hydroxylated (101) face of α-cristobalite SiO2 with 4.9 OH nm⁻² present as single silanols, band of the O-H stretch of hydrogen-bonded OH bonded to Si (one mode per cell) at the reacting site after the step O-MoCl4* + H2O → O-MoCl3(OH)* + HCl (earlier: MoCl5 binds at O-H and loses Cl as HCl), computational cell 1.6 nm² in area | DFT (PBEsol) (remark: the product may have lower forms) | mean length of the stretching bonds 0.988 Å
otherwise hydrogen-saturated 2×1 silicon (001) surface, band of the antisymmetric B-H stretch of BH2 bonded to Ge and Si (one mode per cell) at the reacting site after the step B2H6(g) → BH3* + BH3(g) (at the two atoms of one dimer (bare Si and bare Ge)), computational cell 2.4 nm² in area | r2SCAN+rVV10 (remark: the product may have lower forms) | mean length of the stretching bonds 1.196 Å | Cartesian force constant between the bond's two atoms (along the bond) 21.5 eV/Å²
hydroxylated α-Al2O3(0001), with 15.3 bridging OH per nm², band of the Si-O stretch of O bonded to two Al and Si (mixed with the skeletal bend at Si bonded to two C, N and O; one mode per cell) at the reacting site after the step O-H* + SiMe2(NMe2)2 → O-SiMe2(NMe2)* + HNMe2, 1.4 nm² cell | r2SCAN+rVV10 (remark: the product may have lower forms) | mean length of the stretching bonds 1.643 Å | Cartesian force constant between the bond's two atoms (along the bond) 23.2 eV/Å² | share of the named motion in the band 62 %
β-Si3N4(0001) with NH2 and NH coverages of 6.0 and 6.0 nm⁻², band of the antisymmetric Si-N stretch of NH bonded to two Si (one mode per cell) at the reacting site after the step N-H* + SiMe3Cl → N-SiMe2Cl* + CH4, computational cell 1.5 nm² in area | DFT (PBEsol) (remark: the product may have lower forms) | mean length of the stretching bonds 1.715 Å
OH-covered monoclinic HfO2(-111) (2.3 terminal OH nm⁻², 2.3 bridging OH nm⁻²), band of the Hf-O stretch of OH bonded to Hf (mixed with the torsion of OH bonded to Hf; 3 modes per cell), computational cell 1.3 nm² in area | DFT (PBEsol) | mean length of the stretching bonds 2.049 Å